crystal; space group; method; E_mix (ref. Ba₂HfZrO₆ and Ba₂TiZrO₆, both P4/mmm) [meV atom⁻¹]
Ba4HfTiZr2O12; I4/mmm; r2SCAN; -0.004